DFT results

With r2SCAN, we obtain for an O atom (bonded to 2 In and 1 Zn at 1.90 to 2.10 Å) in a-InGaZnO4 (cooling rate 270 K/ps) (quenched sample no. 5, free of defects) (remark: such values missed their lab check; a learned potential made the glass; the sign means little, as η is near 1) a ¹⁷O NMR quadrupolar coupling parameter C_Q of 5.69 MHz and a quadrupole asymmetry parameter η of 0.95.